Simulation summary

| compound | symmetry | method | result | measured |
|---|---|---|---|---|
| rock-salt SnAs | Fm-3m | the Boltzmann equation for a metal (on r2SCAN's electron-phonon coupling, with PBEsol's spin-orbit correction) | electron λ_mfp (300 K, r2SCAN, any SOC correction applied) 10.1 nm; phonon-limited electrical resistivity at 300 K 9.64 μΩ-cm; r2SCAN square-wire resistivity ρ (w = 8 nm, T = 300 K, any SOC correction included) 16.1 μΩ-cm; Drude relaxation time at 300 K (r2SCAN, with any spin-orbit correction) 6.6 fs; ratio of worst-direction to best-direction resistivity in r2SCAN, after any SOC correction 1.00; minimum over directions of the phonon-limited resistivity ρ at 300 K (r2SCAN, with SOC correction if any) 9.64 μΩ-cm | resistivity = 50 μΩ cm (298 K) |
| HfPd5 | Cmmm | the Boltzmann equation for a metal (on r2SCAN's electron-phonon coupling, with PBEsol's spin-orbit correction) | electron λ_mfp (300 K, r2SCAN, any SOC correction applied) 27.8 nm; phonon-limited electrical resistivity at 300 K (r2SCAN, including any spin-orbit correction) 6.93 μΩ-cm; r2SCAN square-wire resistivity ρ (w = 8 nm, T = 300 K, any SOC correction included) 27.9 μΩ-cm; Drude relaxation time at 300 K (r2SCAN, with any spin-orbit correction) 41.0 fs; ρ_max/ρ_min over crystal directions 1.52; phonon-limited electrical resistivity at 300 K in the lowest-resistivity direction 6.04 μΩ-cm | - |
| Sc3PdCu8 | P3m1 | phonons alone in r2SCAN, at 300 K | electron λ_mfp (300 K, r2SCAN, any SOC correction applied) 4.6 nm; phonon-limited electrical resistivity at 300 K 40.09 μΩ-cm | - |
| BaCuSi | P213 | phonons alone in r2SCAN, at 300 K | electron λ_mfp (300 K, r2SCAN, any SOC correction applied) 4.3 nm; phonon-limited electrical resistivity at 300 K (r2SCAN, including any spin-orbit correction) 95.93 μΩ-cm | - |
| Ti2CdC | P63/mmc | phonons alone in r2SCAN, at 300 K | electron λ_mfp (300 K, r2SCAN, any SOC correction applied) 9.5 nm; phonon-limited electrical resistivity at 300 K (r2SCAN, including any spin-orbit correction) 16.19 μΩ-cm | - |
| ZrReSi | P-62m | the Boltzmann equation for a metal (on r2SCAN's electron-phonon coupling, with PBEsol's spin-orbit correction) | electron λ_mfp (300 K, r2SCAN, any SOC correction applied) 6.3 nm; phonon-limited electrical resistivity at 300 K (r2SCAN, including any spin-orbit correction) 60.20 μΩ-cm; r2SCAN square-wire resistivity ρ (w = 8 nm, T = 300 K, any SOC correction included) 40.6 μΩ-cm; Drude scattering time τ at 300 K 17.33 fs; ratio of worst-direction to best-direction resistivity in r2SCAN, after any SOC correction 3.93; minimum over directions of the phonon-limited resistivity ρ at 300 K (r2SCAN, with SOC correction if any) 30.29 μΩ-cm | - |
| Au3Cd | Pm-3m | the Boltzmann equation for a metal (on r2SCAN's electron-phonon coupling, with PBEsol's spin-orbit correction) | electron λ_mfp (300 K, r2SCAN, any SOC correction applied) 12.1 nm; phonon-limited electrical resistivity at 300 K (r2SCAN, including any spin-orbit correction) 7.77 μΩ-cm; r2SCAN square-wire resistivity ρ (w = 8 nm, T = 300 K, any SOC correction included) 19.0 μΩ-cm; Drude relaxation time at 300 K (r2SCAN, with any spin-orbit correction) 9.2 fs; ratio of worst-direction to best-direction resistivity in r2SCAN, after any SOC correction 1.00; minimum over directions of the phonon-limited resistivity ρ at 300 K (r2SCAN, with SOC correction if any) 7.77 μΩ-cm | - |
| alpha-ThSi2-type LaSi2 | I41/amd | phonons alone in r2SCAN, at 300 K | electron λ_mfp (300 K, r2SCAN, any SOC correction applied) 7.1 nm; phonon-limited electrical resistivity at 300 K (r2SCAN, including any spin-orbit correction) 22.27 μΩ-cm | - |
| Sc10Ge3Sb3 | P-62m | the Boltzmann equation for a metal (on r2SCAN's electron-phonon coupling, with PBEsol's spin-orbit correction) | electron λ_mfp (300 K, r2SCAN, any SOC correction applied) 3.9 nm; phonon-limited electrical resistivity at 300 K 72.41 μΩ-cm; r2SCAN square-wire resistivity ρ (w = 8 nm, T = 300 K, any SOC correction included) 97.7 μΩ-cm; Drude relaxation time at 300 K (r2SCAN, with any spin-orbit correction) 14.2 fs; ratio of worst-direction to best-direction resistivity in r2SCAN, after any SOC correction 1.11; minimum over directions of the phonon-limited resistivity ρ at 300 K (r2SCAN, with SOC correction if any) 67.70 μΩ-cm | - |
| CaIrSn2 | Cmcm | the Boltzmann equation for a metal (on r2SCAN's electron-phonon coupling, with PBEsol's spin-orbit correction) | electron λ_mfp (300 K, r2SCAN, any SOC correction applied) 8.4 nm; phonon-limited electrical resistivity at 300 K 27.24 μΩ-cm; r2SCAN square-wire resistivity ρ (w = 8 nm, T = 300 K, any SOC correction included) 32.6 μΩ-cm; Drude relaxation time at 300 K (r2SCAN, with any spin-orbit correction) 13.0 fs; ratio of worst-direction to best-direction resistivity in r2SCAN, after any SOC correction 2.29; minimum over directions of the phonon-limited resistivity ρ at 300 K (r2SCAN, with SOC correction if any) 18.50 μΩ-cm | - |
| Sc3GaN | Pm-3m | phonons alone in r2SCAN, at 300 K | electron λ_mfp (300 K, r2SCAN, any SOC correction applied) 9.1 nm; phonon-limited electrical resistivity at 300 K 22.03 μΩ-cm | - |
| TaWB2 | Amm2 | the Boltzmann equation for a metal (on r2SCAN's electron-phonon coupling, with PBEsol's spin-orbit correction) | electron λ_mfp (300 K, r2SCAN, any SOC correction applied) 7.4 nm; phonon-limited electrical resistivity at 300 K 14.33 μΩ-cm; r2SCAN square-wire resistivity ρ (w = 8 nm, T = 300 K, any SOC correction included) 20.9 μΩ-cm; Drude relaxation time at 300 K (r2SCAN, with any spin-orbit correction) 8.9 fs; ratio of worst-direction to best-direction resistivity in r2SCAN, after any SOC correction 1.65; minimum over directions of the phonon-limited resistivity ρ at 300 K (r2SCAN, with SOC correction if any) 11.74 μΩ-cm | - |